Computed values

With DFT (r2SCAN), we obtain for Ni3Ga7 (space group Im-3m) a per-atom electron population of the occupied Ni(3d) states of 8.9, a normalized first moment of the occupied Ni 3d projected density of states about E_F of -2.24 eV, a per-atom electron population of the occupied Ga(4s) states of 1.2, a normalized first moment of the occupied Ga 4s projected density of states about E_F of -6.20 eV, a per-atom electron population of the occupied Ga(4p) states of 2.0 and a normalized first moment of the occupied Ga 4p projected density of states about E_F of -4.00 eV.
Calculations on Y8PtAs3Te4 (space group R-3m) with r2SCAN+rVV10 yield a per-atom electron population of the occupied Y(4d) states of 2.0, a per-atom electron population of the occupied Pt(5d) states of 8.9, a normalized first moment of the occupied Pt 5d projected density of states about E_F of -3.68 eV, a per-atom electron population of the occupied As(4s) states of 1.5, a normalized first moment of the occupied As 4s projected density of states about E_F of -11.22 eV and a per-atom electron population of the occupied As(4p) states of 4.0.
With r2SCAN+U, we obtain for V2O3F (space group Amm2) a per-atom electron population of the occupied V(3d) states of 3.0, a centre of gravity of the occupied V 3d states with respect to the top of the valence band of -3.08 eV, a per-atom electron population of the occupied O(2p) states of 4.9, a centre of gravity of the occupied O 2p states with respect to the top of the valence band of -4.27 eV, a per-atom electron population of the occupied F(2p) states of 5.6 and a centre of gravity of the occupied F 2p states with respect to the top of the valence band of -6.13 eV.
Calculations on Cr4Al8Si3 (space group P-1) with DFT (r2SCAN) yield a per-atom electron population of the occupied Cr(3d) states of 5.5, a normalized first moment of the occupied Cr 3d projected density of states about E_F of -2.01 eV, a per-atom electron population of the occupied Al(3p) states of 2.1, a normalized first moment of the occupied Al 3p projected density of states about E_F of -4.41 eV, a per-atom electron population of the occupied Si(3p) states of 2.6 and a normalized first moment of the occupied Si 3p projected density of states about E_F of -4.53 eV.
Calculations on YAgGe2S6 (space group C2/c) with DFT (r2SCAN) yield a per-atom electron population of the occupied Ag(4d) states of 9.8, a centre of gravity of the occupied Ag 4d states with respect to the top of the valence band of -2.81 eV, a per-atom electron population of the occupied Y(4d) states of 1.6, a per-atom electron population of the occupied Ge(4s) states of 1.2, a centre of gravity of the occupied Ge 4s states with respect to the top of the valence band of -10.39 eV and a per-atom electron population of the occupied Ge(4p) states of 2.1.
Calculations on Cs3Ce3MnS8 (space group R-3m) with r2SCAN+rVV10 yield a per-atom electron population of the occupied Cs(5p) states of 6.0, a normalized first moment of the occupied Cs 5p projected density of states about E_F of -8.92 eV, a per-atom electron population of the occupied Ce(5d) states of 2.0, a per-atom electron population of the occupied Ce(4f) states of 1.0, a normalized first moment of the occupied Ce 4f projected density of states about E_F of -1.18 eV and a per-atom electron population of the occupied Mn(3d) states of 5.3.
Calculations on C13H22O (space group P21) with r2SCAN+rVV10 yield a per-atom electron population of the occupied C(2p) states of 3.0, a centre of gravity of the occupied C 2p states with respect to the top of the valence band of -4.27 eV, a per-atom electron population of the occupied H(1s) states of 0.7, a centre of gravity of the occupied H 1s states with respect to the top of the valence band of -4.67 eV, a per-atom electron population of the occupied O(2p) states of 4.6 and a centre of gravity of the occupied O 2p states with respect to the top of the valence band of -3.27 eV.
Calculations on sodium dineptunate (space group P21/c) with r2SCAN+U yield a per-atom electron population of the occupied Np(6d) states of 1.7, a centre of gravity of the occupied Np 6d states with respect to the top of the valence band of -3.48 eV, a per-atom electron population of the occupied Np(5f) states of 3.6, a centre of gravity of the occupied Np 5f states with respect to the top of the valence band of -1.53 eV, a per-atom electron population of the occupied O(2p) states of 4.5 and a centre of gravity of the occupied O 2p states with respect to the top of the valence band of -2.46 eV.
Calculations on GdAg2CrO4 (space group P-3m1) with r2SCAN+U yield a per-atom electron population of the occupied Cr(3d) states of 4.0, a centre of gravity of the occupied Cr 3d states with respect to the top of the valence band of -2.31 eV, a per-atom electron population of the occupied O(2p) states of 5.0 and a centre of gravity of the occupied O 2p states with respect to the top of the valence band of -3.18 eV.
Calculations on Ca3LaAl8 (space group R3m) with DFT (r2SCAN) yield a per-atom electron population of the occupied La(5d) states of 2.6, a normalized first moment of the occupied La 5d projected density of states about E_F of -2.04 eV, a per-atom electron population of the occupied La(4f) states of 0.2, a normalized first moment of the occupied La 4f projected density of states about E_F of -1.28 eV, a per-atom electron population of the occupied Al(3p) states of 2.4 and a normalized first moment of the occupied Al 3p projected density of states about E_F of -2.81 eV.
Calculations on La2Zn2Si3 (space group Cmcm) with DFT (r2SCAN) yield a per-atom electron population of the occupied La(5d) states of 2.5, a normalized first moment of the occupied La 5d projected density of states about E_F of -2.70 eV, a per-atom electron population of the occupied La(4f) states of 0.2, a normalized first moment of the occupied La 4f projected density of states about E_F of -1.85 eV, a per-atom electron population of the occupied Zn(3d) states of 9.9 and a normalized first moment of the occupied Zn 3d projected density of states about E_F of -8.00 eV.
Calculations on NbCoAs2 (space group Pnma) with DFT (r2SCAN) yield a per-atom electron population of the occupied Nb(4d) states of 4.4, a normalized first moment of the occupied Nb 4d projected density of states about E_F of -2.84 eV, a per-atom electron population of the occupied Co(3d) states of 7.9, a normalized first moment of the occupied Co 3d projected density of states about E_F of -1.92 eV, a per-atom electron population of the occupied As(4s) states of 1.6 and a normalized first moment of the occupied As 4s projected density of states about E_F of -11.83 eV.
With r2SCAN+rVV10, we obtain for C5H4AgN5O4 (space group P21/c) a per-atom electron population of the occupied N(2p) states of 3.0, a centre of gravity of the occupied N 2p states with respect to the top of the valence band of -5.83 eV, a per-atom electron population of the occupied H(1s) states of 0.6 and a centre of gravity of the occupied H 1s states with respect to the top of the valence band of -7.27 eV.
With DFT (r2SCAN), we obtain for La2CoCuC (space group P4/mmm) a per-atom electron population of the occupied La(5d) states of 2.2, a normalized first moment of the occupied La 5d projected density of states about E_F of -2.14 eV, a per-atom electron population of the occupied La(4f) states of 0.2, a normalized first moment of the occupied La 4f projected density of states about E_F of -1.83 eV, a per-atom electron population of the occupied Co(3d) states of 7.7 and a normalized first moment of the occupied Co 3d projected density of states about E_F of -2.20 eV.
With DFT (r2SCAN), we obtain for Co4Ir (space group I4/m) a per-atom electron population of the occupied Co(3d) states of 7.7, a normalized first moment of the occupied Co 3d projected density of states about E_F of -2.97 eV, a per-atom electron population of the occupied Ir(5d) states of 8.1 and a normalized first moment of the occupied Ir 5d projected density of states about E_F of -3.62 eV.
Calculations on C6H8N10S2Zn (space group P-1) with r2SCAN+rVV10 yield a per-atom electron population of the occupied Zn(3d) states of 9.9, a centre of gravity of the occupied Zn 3d states with respect to the top of the valence band of -5.66 eV, a per-atom electron population of the occupied C(2p) states of 2.6, a centre of gravity of the occupied C 2p states with respect to the top of the valence band of -5.62 eV, a per-atom electron population of the occupied N(2p) states of 3.5 and a centre of gravity of the occupied N 2p states with respect to the top of the valence band of -5.06 eV.
Calculations on RhGe13Si17P (space group P1) with DFT (r2SCAN) yield a per-atom electron population of the occupied Rh(4d) states of 8.4, a normalized first moment of the occupied Rh 4d projected density of states about E_F of -3.18 eV, a per-atom electron population of the occupied Ge(4s) states of 1.3, a normalized first moment of the occupied Ge 4s projected density of states about E_F of -9.66 eV, a per-atom electron population of the occupied Ge(4p) states of 2.7 and a normalized first moment of the occupied Ge 4p projected density of states about E_F of -4.09 eV.
Calculations on GdNiGa4 (space group Cmcm) with DFT (r2SCAN) yield a per-atom electron population of the occupied Gd(5d) states of 2.4, a normalized first moment of the occupied Gd 5d projected density of states about E_F of -2.91 eV, a per-atom electron population of the occupied Gd(4f) states of 7.1, a normalized first moment of the occupied Gd 4f projected density of states about E_F of -5.39 eV, a per-atom electron population of the occupied Ni(3d) states of 8.9 and a normalized first moment of the occupied Ni 3d projected density of states about E_F of -2.41 eV.
With DFT (r2SCAN), we obtain for EuBi2S4 (space group Pnma) a per-atom electron population of the occupied Eu(5d) states of 1.4, a per-atom electron population of the occupied Eu(4f) states of 6.9, a centre of gravity of the occupied Eu 4f states with respect to the top of the valence band of -0.11 eV, a per-atom electron population of the occupied Bi(6s) states of 1.9, a centre of gravity of the occupied Bi 6s states with respect to the top of the valence band of -11.46 eV and a per-atom electron population of the occupied Bi(6p) states of 2.1.
Calculations on Ca2Pd3Au (space group R-3m) with DFT (r2SCAN) yield a per-atom electron population of the occupied Pd(4d) states of 9.5, a normalized first moment of the occupied Pd 4d projected density of states about E_F of -2.71 eV, a per-atom electron population of the occupied Au(5d) states of 9.7 and a normalized first moment of the occupied Au 5d projected density of states about E_F of -4.86 eV.
Calculations on U2Co3Al9 (space group Cmcm) with DFT (r2SCAN) yield a per-atom electron population of the occupied U(6d) states of 3.4, a normalized first moment of the occupied U 6d projected density of states about E_F of -2.74 eV, a per-atom electron population of the occupied U(5f) states of 2.8, a normalized first moment of the occupied U 5f projected density of states about E_F of -0.69 eV, a per-atom electron population of the occupied Co(3d) states of 8.0 and a normalized first moment of the occupied Co 3d projected density of states about E_F of -1.62 eV.
Calculations on CrCu5Ga2 (space group P4/mmm) with DFT (r2SCAN) yield a per-atom electron population of the occupied Ga(4p) states of 2.9 and a normalized first moment of the occupied Ga 4p projected density of states about E_F of -3.78 eV.
Calculations on Ti2NbGa (space group P4/mmm) with DFT (r2SCAN) yield a per-atom electron population of the occupied Ga(4p) states of 2.6 and a normalized first moment of the occupied Ga 4p projected density of states about E_F of -2.51 eV.
With r2SCAN+U, we obtain for Sr2NiV11O22 (space group Pm) a per-atom electron population of the occupied Ni(3d) states of 8.2, a centre of gravity of the occupied Ni 3d states with respect to the top of the valence band of -4.03 eV, a per-atom electron population of the occupied V(3d) states of 3.0, a centre of gravity of the occupied V 3d states with respect to the top of the valence band of -3.30 eV, a per-atom electron population of the occupied O(2p) states of 5.0 and a centre of gravity of the occupied O 2p states with respect to the top of the valence band of -4.57 eV.
With DFT (r2SCAN), we obtain for Sc6Cu2In (space group Immm) a per-atom electron population of the occupied Sc(3d) states of 1.8, a normalized first moment of the occupied Sc 3d projected density of states about E_F of -1.27 eV, a per-atom electron population of the occupied Cu(3d) states of 9.6, a normalized first moment of the occupied Cu 3d projected density of states about E_F of -3.66 eV, a per-atom electron population of the occupied In(5s) states of 1.3 and a normalized first moment of the occupied In 5s projected density of states about E_F of -5.98 eV.
Calculations on YbPdZn (space group Pnma) with DFT (r2SCAN) yield a per-atom electron population of the occupied Yb(5d) states of 2.0, a normalized first moment of the occupied Yb 5d projected density of states about E_F of -2.87 eV, a per-atom electron population of the occupied Yb(4f) states of 13.7, a normalized first moment of the occupied Yb 4f projected density of states about E_F of -0.33 eV, a per-atom electron population of the occupied Pd(4d) states of 9.4 and a normalized first moment of the occupied Pd 4d projected density of states about E_F of -3.35 eV.
With r2SCAN+rVV10, we obtain for La6SiP2S3 (space group C2/m) a per-atom electron population of the occupied La(5d) states of 2.0, a per-atom electron population of the occupied La(4f) states of 0.2, a normalized first moment of the occupied La 4f projected density of states about E_F of -2.26 eV, a per-atom electron population of the occupied Si(3p) states of 3.0, a normalized first moment of the occupied Si 3p projected density of states about E_F of -1.21 eV and a per-atom electron population of the occupied P(3p) states of 3.8.
With DFT (r2SCAN), we obtain for La6CuAu (space group I4/mmm) a per-atom electron population of the occupied Au(5d) states of 9.5 and a normalized first moment of the occupied Au 5d projected density of states about E_F of -4.94 eV.
Calculations on Ca6P3N (space group R-3) with r2SCAN+rVV10 yield a per-atom electron population of the occupied P(3p) states of 5.0, a centre of gravity of the occupied P 3p states with respect to the top of the valence band of -0.90 eV, a per-atom electron population of the occupied N(2p) states of 4.9 and a centre of gravity of the occupied N 2p states with respect to the top of the valence band of -0.93 eV.
With DFT (r2SCAN), we obtain for PtGeS (space group Pca21) a per-atom electron population of the occupied Pt(5d) states of 8.7, a centre of gravity of the occupied Pt 5d states with respect to the top of the valence band of -3.52 eV, a per-atom electron population of the occupied Ge(4s) states of 1.5, a centre of gravity of the occupied Ge 4s states with respect to the top of the valence band of -8.22 eV, a per-atom electron population of the occupied Ge(4p) states of 2.5 and a centre of gravity of the occupied Ge 4p states with respect to the top of the valence band of -3.53 eV.
With DFT (r2SCAN), we obtain for Ti6CoIn2 (space group P-62m) a per-atom electron population of the occupied Ti(3d) states of 2.9, a normalized first moment of the occupied Ti 3d projected density of states about E_F of -1.20 eV, a per-atom electron population of the occupied Co(3d) states of 7.9, a normalized first moment of the occupied Co 3d projected density of states about E_F of -2.31 eV, a per-atom electron population of the occupied In(5s) states of 1.2 and a normalized first moment of the occupied In 5s projected density of states about E_F of -5.85 eV.
With DFT (r2SCAN), we obtain for Hf2(AsO4)2(SO4) (space group Cc) a per-atom electron population of the occupied S(3p) states of 1.2, a centre of gravity of the occupied S 3p states with respect to the top of the valence band of -6.56 eV, a per-atom electron population of the occupied O(2p) states of 4.9 and a centre of gravity of the occupied O 2p states with respect to the top of the valence band of -2.38 eV.